Compound	Space group	Functional	Remark	Electron effective mass [m₀]
ordered W0.5Mo0.5O3	Pm	rev-vdW-DF2	doubtful	0.73